{"formula": "SiO2(101) (α-cristobalite, single SiOH: 4.9 nm⁻²)", "case": "adsorbed product of the step O-H* + Si(nPr)Cl3 → O-Si(nPr)Cl2* + HCl, coverage 0.61 per nm²", "xc": "r2SCAN on r2SCAN+rVV10 geometries", "remark": "the product may have lower forms", "ΔVL on adsorption with respect to the adsorbate-free substrate [eV]": -0.14}
{"formula": "hydroxyl-terminated α-Al2O3(0001) at a bridging OH coverage of 15.3 nm⁻²", "case": "intact adsorbed HCOOH, coverage 0.73 per nm²", "xc": "r2SCAN on r2SCAN+rVV10 geometries", "ΔVL on adsorption with respect to the adsorbate-free substrate [eV]": 0.22}